First-principles data

am-HfO2 with a surface OH concentration of 6.7 per nm², surface Hf atom (bonded to 6 O, and to N of the adsorbate; 3.2 Å below the adsorbate-free surface's top heavy atom) beside intact adsorbed SiH3(NEt2), adsorbed at an areal density of 0.84/nm² by PBEsol ΔSCF on r2SCAN+rVV10 geometries (remark: its lab check passed, but had no case like this; one small patch, and a learned potential made the glass; its calibration, in a metal, may not carry over; less sure for a transition metal in a compound) → core-level Hf 4f7/2 binding energy (from the vacuum level of the adsorbate-free surface, calibrated to one measured line) 20.47 eV